[DFT (LDA)] Mn3 Rh1 Te8 [#166], ultrathin sheet, 1L: net magnetic moment μ = 0.7 μ_B/atom
[PBEsol+SOC] Cs1 Te5 Ti1 U1 [#51]: net magnetic moment μ = 0.2 μ_B/atom
[DFT-HSE06] Al1 Cr4 Te8 [#216]: net magnetic moment μ = 0.9 μ_B/atom
[DFT-HSE06] BaMnPF [P4/nmm], (100) surface, 5.9 Å film: net magnetic moment μ = 1.0 μ_B/atom
[DFT (LDA)] CsCl-type ScCo(110) slab, 6.5 Å thick (remark: doubtful): net magnetic moment μ = 0.0 μ_B/atom
[DFT-PBEsol] Co4 Fe4 Ni5(100) slab [#87], 4.5 Å thick: net magnetic moment μ = 1.7 μ_B/atom
[PBEsol+SOC] NiAu [P4/nmm] (remark: doubtful: the k-mesh, or the interpolation on it, may be too coarse): net magnetic moment μ = 0.2 μ_B/atom
[DFT-PBEsol] Ru1 V1, slab model of the (110) surface, thickness of about 13 Å, with substitution of the outermost Ru by Cu: net magnetic moment μ = 0.2 μ_B/atom